Simulation summary

Task: estimate the DFT-PBEsol result for TaNb2Co3 [P4/mmm].
Answer: density of states within about 0.4 eV of the Fermi energy 1.105 states/eV per atom, spin polarisation of the electronic states near the Fermi level -5.03 % and maximum site-projected spin moment 1.427 Bohr magnetons

Task: estimate the SCAN result for a neutral Cu interstitial in Si4C3Ge [Amm2] (32-atom cell, from the pure elements) (remark: doubtful: it includes the strain energy of another functional's geometry).
Answer: formation enthalpy 2.7 eV

Q: What does r2SCAN+D3(BJ)-ATM give for chalcopyrite copper aluminium diselenide (110) [I-42d] (film thickness 8.0 Å)?
A: The EA is 3.8 eV.

Task: estimate the DFT-PBEsol result for RhPt (11-20) [R-3m] (film thickness 8.2 Å).
Answer: density of states within about 0.2 eV of the Fermi energy 1.777 states/eV per atom